DFT results

Calculations on Hf₃ZrC₄ in Pmmm with r2SCAN yield an electronic density of states near the Fermi level (within about 0.2 eV) of 0.114 states/eV per atom, a G_VRH of 190.8 GPa, an isotropic Young's modulus in the Voigt–Reuss–Hill (VRH) scheme of 455.1 GPa, a Poisson's ratio from the Hill-averaged bulk and shear moduli of 0.193, a longitudinal wave velocity of the polycrystalline aggregate of 6.715 km/s and a transverse acoustic velocity vT in polycrystalline form of 4.142 km/s.